Calculated properties

compound	symmetry	system	functional	nearest-neighbor Ba-P distance (charge state +1) [Å]	magnitude of the Ba displacement from its lattice site for defect charge +1 [Å]	nearest-neighbor Ba-P distance (charge state 0) [Å]	magnitude of the Ba displacement from its lattice site for defect charge 0 [Å]	nearest-neighbor Ba-P distance (charge state -1) [Å]	magnitude of the Ba displacement from its lattice site for defect charge -1 [Å]
AlInP₂	P4̄m2	Ba substitutional on In (Ba(In))	DD-RSH-CAM	2.90	0.91	2.87	0.70	2.89	0.35